DFT results

crystal; space group; case; theory; remark; result
amorphous gallium-zinc oxide (1:2 Ga:Zn); -; "Zn atom (bonded to 4 O; 3.43 Å from the defect) at an O vacancy holding one H (charge -1; as H on metal; the missing O was bonded to 1 Ga and 3 Zn; nearest metals Zn at 1.3 Å, Ga at 1.7 Å, Zn at 2.0 Å, Zn at 2.1 Å and Zn at 3.2 Å)"; r2SCAN; "not checked against measurements; a learned potential made the glass; it may ionize in a larger cell; metals trap two of the electrons, and in HSE06 such forms are almost never as stable as charge +1; without the cell's charged background, about 0.2 eV higher per unit of positive charge; with the core hole its sign may differ"; "initial-state Zn 1s core-level binding energy shift relative to the Zn average in the defect-free film -0.54 eV; ΔEB(Zn 1s, initial state) with respect to the same site in the defect-free cell -0.40 eV"
surface reaction Si₂Cl₆* → SiCl₂SiCl₃* + Cl* on silicon-terminated CoSi₂(111) precovered with 1.3 iPr-amd/nm²; -; 1.49 nm² cell, iPr-amd: N,N'-diisopropylacetamidinate; r2SCAN+rVV10//rev-vdW-DF2; the same calculation in rev-vdW-DF2 missed its lab check on clean surfaces' barriers; "energy barrier for the surface reaction from the adsorbed initial state 0.62 eV; transition-state energy referenced to the vapor-phase reactant 0.07 eV"
Co(Me-amd)2 adsorbed on Co/Si-terminated CoSi(100) precovered with 2.6 Me-amd per nm²; -; 1.56 nm² cell, Me-amd: N,N'-dimethylacetamidinate; rev-vdW-DF2; "the surface itself rearranges; the layer rearranges into a higher form than its reference, and a lower one may exist"; "nearest-neighbour Co_ads–Si_surf distance 2.21 angstrom; d_min(Co_ads-Co_surf) 2.44 angstrom; nearest-neighbour N_ads–Co_surf distance 1.97 angstrom; nearest-neighbour N_ads–Si_surf distance 1.91 angstrom; longest Co-N bond length in the adsorbate 2.16 angstrom; longest C-N bond length in the adsorbate 1.46 angstrom"
NH₃ adsorbate on the Rh(211) slab with a pre-existing adlayer of 1.7 Cp rings/nm²; -; cell cross-section 1.78 nm^2; rev-vdW-DF2; the search may have missed a lower arrangement of the layer; "nearest-neighbour N_ads–Rh_surf distance 2.15 angstrom; longest N-H bond length in the adsorbate 1.03 angstrom"
Si vacancy near the interface of a ZrO₂/SiO₂ stack on Si(001); -; 4-fold Si-coordinated site in Si, 7.2 Å away from interface 1, where the upper Si(001) face meets SiO₂; HISS; "one site in one model; one charge is only metastable; a nearby site is lower; a lower state of another sort isn't counted; the same calculation in HSE06 missed its lab check"; (+2/+1) charge transition level above the Si VBM -0.01 eV
IGZO; P2/m; N–N complex (NO–NO), Ga and Zn ordered in rows, charge +2, spin 1, on the O site with 2 Ga and 2 Zn at a mean 1.99 Å and the O site with 3 In and 1 Zn at a mean 2.12 Å, about C1 symmetry, nucleus: Ga with 4 O at 1.87 to 2.13 Å and 1 N at 2.00 Å, 2.81 Å from the atom with the most spin; r2SCAN on HSE06 geometries; "the ground state is unsure; the isotropic part lacks core polarization; in a test radical the isotropic part was over 25% off the all-electron value"; "⁶⁹Ga isotropic hyperfine coupling 225 MHz; axial hyperfine coupling constant b of ⁶⁹Ga (with A∥ = a + 2b) 11.7 MHz"
COOH adsorbate on the Ru(101̄5) slab with a pre-existing adlayer of 1.8 Cp rings/nm²; -; cell cross-section 1.69 nm^2; optB88-vdW//rev-vdW-DF2; the same calculation in rev-vdW-DF2 missed its lab check on clean surfaces; reaction energy to form it from the gases H₂O, CH₄ and H₂ 0.55 eV
reaction Mo(CH2CHCH2)Cp(CO)2* → Mo(CH2CHCH2)(CO)2* + (Cp)* on Mo(110) precovered with 4.6 O per nm²; -; cell cross-section 1.75 nm^2; harmonic transition-state theory on rev-vdW-DF2; "this method missed its lab check on clean surfaces' barriers; the barrier may be too high, as the path starts above the reactants' lowest state; any barrier to entering the layer is left out; DFT didn't follow the whole path; may be too fast, as any rise to the separated fragments isn't counted"; log10 of the reactive uptake coefficient at 300 °C, excluding site blocking by the layer 0.0
Ti-substituted 4H-SiC (P63mc, 2.78% of Si atoms replaced, dopant density 1.3×10²¹ cm⁻³); -; neutral dopant in a periodic supercell, quasi-cubic site with 4 C neighbors, undoped r2SCAN lattice parameters, 3m site symmetry, without SOC; LAK on r2SCAN geometries; "not checked against measurements; another form is close in energy, and other methods may prefer it"; "average energy above the valence band maximum of the Ti d level in the conduction band 3.38 eV; offset from the valence band maximum to the low-energy edge of the titanium d resonance in the conduction band 2.85 eV; energy above the valence band edge of the top of the Ti d level in the conduction band 5.44 eV; fractional occupancy f of the Ti d resonance in the conduction band 0.0 %; weight on the Ti site of the Ti d level in the CB 61 %"
hydroxylated monoclinic HfO2(-111), with 2.3 terminal OH and 2.3 bridging OH per nm²; -; "O atom (bonded to C, and to Hf of the surface; O-C 1.16 Å, O-surface Hf 2.50 Å) of intact adsorbed Co(CO)3(NO), coverage 0.76 per nm²"; r2SCAN ΔSCF on r2SCAN+rVV10 geometries; "its lab check passed, but had no case like this; a bond of the surface opens"; "O 1s BE (vs. E_vac of the adsorbate-free surface, one-point calibration to experiment) 538.42 eV; O 1s BE shift from the substrate signal 3.21 eV; initial-state contribution to the O 1s core-level shift relative to the substrate peak 2.57 eV; ΔBE_final(O 1s) vs. substrate peak 0.64 eV"
diamond (carbon); -; Ar at an interstitial site (Arᵢ), neutral charge state; PBEsol (partly with r2SCAN force constants) + T-matrix; "not checked against measurements; from a small supercell, whose images affect the defect strongly"; lowest frequency of resonant phonon scattering, identified from phase shifts, sharp or broad 7.4 THz
Al₄Sb₃As; P4̄3m; substitutional Co impurity at the Al site (CoAl), ordered alloy, chemical potentials referenced to the elemental phases; r2SCAN+rVV10 with HSE06 band edges; not checked against measurements; "ΔHf (EF = E_VBM + Eg/2) 1.78 eV; lowest-formation-energy charge state at midgap -1 e"
clean GaAs(110); -; reaction Zn (adatom) + Ga (top layer) → Zn (top layer) + Ga (adatom) (incorporation of an adatom), 1.35 nm² cell; RPBE//r2SCAN+rVV10; not checked against measurements; incorporation energy E_inc, negative for favourable incorporation -0.19 eV
ZrO₂ on SiO₂ (both amorphous); -; "Zr atom (bonded to 6 O at 1.94 to 2.32 Å; 3.5 Å from the defect's centre; 1.3 Å into the amorphous ZrO2 from the interface) at interstitial H (charge +1; 4.6 Å into the amorphous ZrO2 from the interface) in a stack"; HSE06 ΔSCF; "atoms' shifts narrowly missed their lab check; one small model of the interface"; Zr 3d core-level shift with respect to the mean binding energy in the interior of a-ZrO₂ without the defect 0.55 eV
4H-SiC(0001), with one OH on each top Si atom; -; band of the O-H stretch of weakly hydrogen-bonded OH bonded to Si (6 modes per cell) at the reacting site after the step O-H* + MoO2Cl2 → O-MoO2Cl* + HCl, 1.0 nm² cell; rev-vdW-DF2; "an idealized termination; the product may have lower forms"; intensity-weighted band centre (harmonic) 3543 1/cm
Ru₂Al₃; I4/mmm; free-standing 1.09 nm diameter [110] nanowire, wire stoichiometry Al₁₈Ru₁₂, 30 atoms in the 1D unit cell; PBEsol on rescaled r2SCAN geometries; "functionals differ widely on its moments; its moments gain little, and may vanish with more k-points"; Fermi-level DOS per atom 0.566 states/(eV atom)
ZnF₂(110) carrying one additional ZnF₂ formula unit; -; ligand transfer F* + AlCl(CH3)2 → Cl* + AlF(CH3)2, which hands Cl to the added Zn atom (originally bonded to 5 F), 1.65 nm^2 surface supercell; RPBE//r2SCAN+rVV10; "r2SCAN+rVV10 missed its lab check on barriers; a higher saddle may lie on the way; the product has a lower form"; overall activation energy with desorption included, taken as the largest climb from any state to a later one 0.84 eV
Ta2N; P-3m1; free-standing 1.87 nm thick (01-11) film, 24 atomic layers, both faces Ta-terminated and cut 0.18 Å above the next N layer; RPBE on rescaled r2SCAN geometries; not checked against measurements; "energy ΔE above the bulk crystalline phase (T = 0 K) 0.149 eV/atom; excess energy per unit nominal surface area at 0 K 1.64 J/m²"
amorphous oxide with a metal composition of In:Ga:Zn = 1:1:2; -; "Ga atom (bonded to 4 O; 3.43 Å from the defect) at an O vacancy with one H 4.8 Å away (charge -1; as H on metal; the missing O was bonded to 1 In and 2 Zn; the metals nearest to the vacant site are In at 1.4 Å, Zn at 2.0 Å, Zn at 2.5 Å, Zn at 3.1 Å and Zn at 3.3 Å)"; LAK on r2SCAN geometries; "such values missed their lab check; a learned potential made the glass; metals trap two of the electrons, and in HSE06 such forms are almost never as stable as charge +1"; ⁷¹Ga QCC (C_Q) 11.0 MHz
third transition state for neutral hydrolysis of the Si-O bond of Si(OH)₂F-OSi(OH)₃, a cluster model of SiO₂, in pure water; -; "4 further explicit waters, in pure water, associative path; at this point: H transfer"; ωB97M-V/SMD//B3LYP-D4; -; "Wiberg bond index (WBI) for the Si-O bond to the departing group 0.45; intrinsic atomic orbital partial charge on the central silicon atom 1.92 e; IAO atomic charge on the departing O atom -0.94 e"
oxygen interstitial close to the amorphous HfO₂/amorphous SiO₂ interface; -; depth of 5.3 Å in amorphous HfO₂ from interface 1, 2 O neighbor(s) in charge state +2, 3 Hf neighbor(s) in charge state -2; HSE06; "one site in one model; shallow levels aren't counted; the defect moves or rebonds away from this site"; "thermodynamically stable charge state with EF at the valence band maximum of amorphous HfO₂ 2 e; stable charge q with the Fermi energy at the amorphous HfO₂ conduction-band edge -2 e"
gas-phase formation of Al(NH₂)₂Cl and HCl from Al(NH₂)Cl₂ and NH₃ by protonolysis; -; -; collision-limit rate theory on ωB97M-V//ωB97X-D3(BJ); "this method missed its lab check on rates; no saddle was found, and the real rate may be far lower; the pair may be trapped as a complex"; "decadic logarithm of an upper limit on the probability that a collision results in reaction at 100 °C in the high-pressure limit -9.2; decadic logarithm of an upper limit on the probability that a collision results in reaction at 200 °C in the high-pressure limit -7.3; decadic logarithm of an upper limit on the probability that a collision results in reaction at 300 °C in the high-pressure limit -6.0; decadic logarithm of an upper limit on the probability that a collision results in reaction at 400 °C in the high-pressure limit -5.1"
amorphous indium-gallium oxide (1:5 In:Ga); -; "O atom (bonded to 1 In and 2 Ga; to 2 In and 2 Ga without the defect; 3.22 Å from the defect) at an O vacancy (charge +2; the missing O was bonded to 3 Ga; nearest metals Ga at 2.1 Å, Ga at 2.5 Å, Ga at 2.8 Å, Ga at 3.1 Å and Ga at 3.2 Å)"; HSE06 on r2SCAN geometries; "such values missed their lab check; a learned potential made the glass"; C_Q (e²qQ/h) of ¹⁷O 4.92 MHz
reactant complex of the gas-phase ligand exchange Ti(N(CH3)2)3Cp + AlCl3 → Ti(N(CH3)2)2CpCl + Al(N(CH3)2)Cl2; -; spin-zero state; ωB97X-D3(BJ); -; "d(Al–N) for the bond formed by the reaction 1.94 angstrom; Al–N Mayer BO (bond made in the reaction) 0.66"
surface reaction CCHC(ads) → CHC(ads) + C(ads) on oxygen-covered Ir(211) (5.5 O atoms/nm²); -; cell cross-section 1.09 nm^2; optB88-vdW//rev-vdW-DF2; the same calculation in rev-vdW-DF2 missed its lab check on clean surfaces' barriers; "energy barrier for the surface reaction from the adsorbed initial state 1.29 eV; reverse activation barrier from the separately adsorbed products 1.77 eV; ETS(covered) − ETS(clean), both relative to the gas phase 0.85 eV"
bare Pt(111); -; ordered monolayer of the alcohol C18H38O (R-OH → RO* + ½ H2, R = octadecyl), 4.28 molecules per nm², 2 per cell; rev-vdW-DF2; "this kind of calculation missed its lab check; such changes were mostly too negative"; work function change upon coating -1.11 eV
Ta; Im-3m; Ga on Ta's site at the 1/2⟨111⟩ edge dislocation, Burgers vector 1/2⟨111⟩, line along ⟨112⟩, glide plane (110), one defect per 8.0 Å of line; PBEsol; -; "distance between Ga and its closest neighboring atom in the bulk 2.85 angstrom; Lowdin charge of Ga, bulk -0.78 e"
aluminum; Fm3̄m; Cu-F pair (Cu on Al's site and F off-centre on a vacant Al site), supercell of 108 sites, pair distance 4.26 Å, ideal sites 2.82 Å apart, no shared host neighbours, F with 3 neighbouring Al; RPBE on rescaled r2SCAN geometries; "the same calculation in r2SCAN missed its lab check on indium's pairs in Cu and Ag; may include binding to the vacancy beside F; may not be converged with the k-mesh"; binding energy (positive for attraction) -0.001 eV
gaseous Mo(C2HF2N)(CO)5 (C2HF2N has SMILES [C-]#[N+]C(F)F); -; from the crystal with space group P1̄, 2 formula units per primitive cell, hypothetical packing copied from the Cr analogue; rev-vdW-DF2; -; lowest harmonic vibrational wavenumber 3 1/cm
amorphous oxide with a metal composition of In:Ga:Zn = 3:2:1; -; In atom (bonded to 6 O at 2.09 to 2.23 Å), sample 4, generated by quenching, no defect introduced; r2SCAN with semicore states; "such values missed their lab check, which had only other elements; a learned potential made the glass"; C_Q(¹¹⁵In) -179 MHz
bare InP(110); -; reaction N2H4 → NHNH2* + H* (dissociative adsorption), 1.47 nm² cell; transition-state theory on r2SCAN+rVV10; this method missed its lab check on barriers; "base-10 logarithm of the per-site rate (s⁻¹, per free site) of barrier crossing from the gas at 1 Torr and 400 °C 0.5; common logarithm of the rate constant in s⁻¹ for the adsorbed reactant to cross the barrier at 100 °C -6.3; common logarithm of the rate constant in s⁻¹ for the adsorbed reactant to cross the barrier at 200 °C -2.5; common logarithm of the rate constant in s⁻¹ for the adsorbed reactant to cross the barrier at 300 °C 0.0; common logarithm of the rate constant in s⁻¹ for the adsorbed reactant to cross the barrier at 400 °C 1.8"
amorphous oxide with a metal composition of In:Ga:Zn = 2:1:1; -; "O atom (bonded to 2 In, 1 Ga and 1 Zn; to 3 In and 1 Ga without the defect; 1.87 Å from the defect) at an O vacancy (charge 0; the missing O was bonded to 2 In, 1 Ga and 1 Zn; nearest metals Ga at 2.2 Å, Zn at 2.2 Å, In at 2.3 Å, In at 2.6 Å and In at 3.0 Å)"; r2SCAN; "not checked against measurements; a learned potential made the glass; includes a lasting rearrangement of the glass; with the core hole its sign may differ"; "initial-state O 1s core-level binding energy shift relative to the O average in the defect-free film 0.89 eV; ΔEB(O 1s, initial state) with respect to the same site in the defect-free cell 0.51 eV"